Calculated properties

Within r²SCAN+rVV10, C8H16Cl2N4O2 (P21) is found to have a per-atom electron population of the occupied C(2p) states of 2.7, a carbon 2p band centre (filled states only, valence band top at zero) of -5.25 eV, a per-atom electron population of the occupied H(1s) states of 0.6, a hydrogen 1s band centre (filled states only, valence band top at zero) of -5.63 eV, a per-atom electron population of the occupied O(2p) states of 4.6 and an oxygen 2p band centre (filled states only, valence band top at zero) of -3.42 eV.